DFT results

With DFT (r2SCAN), we obtain for Pb2ZrS4 (Pbam, No. 55) a bulk modulus of 30 GPa.
Calculations on Hg2Zn2TeSe3 (C2, No. 5) with r2SCAN+rVV10 yield a bulk modulus of 56 GPa.
Calculations on Hf4GaN2 (Cmcm) with DFT (r2SCAN) yield a bulk modulus of 193 GPa.
Calculations on Ti4CN (Imma, No. 74) with r2SCAN+rVV10 yield a bulk modulus of 162 GPa.
Calculations on NaSn3Se4 (I4/mmm) with r2SCAN+rVV10 yield a bulk modulus of 55 GPa.
Calculations on Ag2HgSnTeS3 (Cm, No. 8) with DFT (r2SCAN) yield a bulk modulus of 46 GPa.
Calculations on chalcopyrite ZnSnP2 (I-42d) with r2SCAN+rVV10 yield a bulk modulus of 76 GPa. In the lab, it shows a bulk modulus of 69.4 GPa (chalcopyrite, 298 K).
With r2SCAN+rVV10, we obtain for Ba2VBr6 (P21/c, No. 14) a bulk modulus of 26 GPa.